DFT results

| compound | space group | case | functional | result |
|---|---|---|---|---|
| tetragonal Hg₄S₂SeTe | I4̄2m, tetragonal | keeping the Cd₄S₂SeTe lattice | r2SCAN | lowest optical-branch frequency at the BZ center (negative for an imaginary mode) 10.79 cm-1 |
| trigonal Ba₂SrAs₂ | P3̄m1, trigonal | (0001) in-plane biaxial strain of -1.5% | PBEsol | lowest optical-branch frequency at the BZ center (negative for an imaginary mode) 68.95 cm-1 |
| tetragonal LiCd₂GaS₄ | I4̄2m, tetragonal | keeping the LiZn₂GaS₄ lattice | PBEsol | lowest optical-branch frequency at the BZ center (negative for an imaginary mode) 48.00 cm-1; mean electronic dielectric constant ε∞ 5.718; directionally averaged long-wavelength refractive index 2.391; birefringence (ne − no) 0.037 |
| cubic Co₃NiFe₄ | Im3̄m, cubic | - | r2SCAN | lowest optical-branch frequency at the BZ center (negative for an imaginary mode) 124.8 cm-1 |
| tetragonal Au₂InGaTe₄ | I4̄2m, tetragonal | - | r2SCAN | lowest optical-branch frequency at the BZ center (negative for an imaginary mode) 11.15 cm-1 |
| ReSeTe | P3m1 | on the lattice of CrSeTe | rVV10 | lowest optical-branch frequency at the BZ center (negative for an imaginary mode) 104.1 cm-1 |
| rhombohedral Ca₂AuO₂Br | R3̄m, rhombohedral | - | MACE-MPA-0 (machine-learned potential) | lowest optical-branch frequency at the BZ center (negative for an imaginary mode) 61.12 cm-1 |
| HfSeH2 | R-3m | -3% biaxial strain in the (0001) plane | rVV10 | lowest optical-branch frequency at the BZ center (negative for an imaginary mode) 46.92 cm-1 |
| orthorhombic Rb₂CuBi | Cmcm, orthorhombic | - | HSE06 | lowest optical-branch frequency at the BZ center (negative for an imaginary mode) 34.54 cm-1 |
| trigonal YCu₃As₂ | P3̄m1, trigonal | - | PBEsol | lowest optical-branch frequency at the BZ center (negative for an imaginary mode) 90.96 cm-1 |
| orthorhombic Pd₆In₃Tl₂Ga | Cmmm, orthorhombic | - | PBEsol | lowest optical-branch frequency at the BZ center (negative for an imaginary mode) 31.92 cm-1 |
| YAg2Zn2 | I4/mmm | - | PBEsol | lowest optical-branch frequency at the BZ center (negative for an imaginary mode) 99.76 cm-1 |
| rhombohedral CdZn₃Se₄ | R3m, rhombohedral | (112̄0) in-plane biaxial strain of +2.4% | r2SCAN | lowest optical-branch frequency at the BZ center (negative for an imaginary mode) 35.37 cm-1 |
| rhombohedral Rb₃LaCl₆ | R3̄, rhombohedral | - | WC | lowest optical-branch frequency at the BZ center (negative for an imaginary mode) 48.52 cm-1 |
| Pt3Al | Pm-3m | - | MACE-MPA-0 (machine-learned potential) | lowest optical-branch frequency at the BZ center (negative for an imaginary mode) 93.59 cm-1 |
| trigonal W₂Al | P3̄m1, trigonal | - | BEEF-vdW | lowest optical-branch frequency at the BZ center (negative for an imaginary mode) 148.9 cm-1 |
| CaRh2GaSi | I4mm | at 5 GPa | PET-OMat-S (machine-learned potential) | lowest optical-branch frequency at the BZ center (negative for an imaginary mode) 153.5 cm-1 |
| orthorhombic In₄GaP₄Sb | Imm2, orthorhombic | under an applied pressure of 3 GPa | HSE06 | lowest optical-branch frequency at the BZ center (negative for an imaginary mode) 36.40 cm-1 |
| ZnCrF6 | R-3 | -2.4% uniaxial strain along [0001] | HSE06 | lowest optical-branch frequency at the BZ center (negative for an imaginary mode) 86.92 cm-1 |
| rhombohedral In₅NAs₄ | R3m, rhombohedral | - | r2SCAN | lowest optical-branch frequency at the BZ center (negative for an imaginary mode) 31.20 cm-1 |
| CuGeP2 | I-42d | +2% biaxial strain in the (001) plane | HSE06 | lowest optical-branch frequency at the BZ center (negative for an imaginary mode) 99.83 cm-1 |
| monoclinic K₂S₂O₅ | P2₁/m, monoclinic | (001) in-plane biaxial strain of -2.25% | HSE06 | lowest optical-branch frequency at the BZ center (negative for an imaginary mode) 43.44 cm-1 |
| orthorhombic BaSrZnAs₂ | Cmc2₁, orthorhombic | - | PET-OMat-S (machine-learned potential) | lowest optical-branch frequency at the BZ center (negative for an imaginary mode) 55.82 cm-1 |
| PdP2O6 | Pmna | -1.5% uniaxial strain along [100] | r2SCAN | lowest optical-branch frequency at the BZ center (negative for an imaginary mode) 34.36 cm-1 |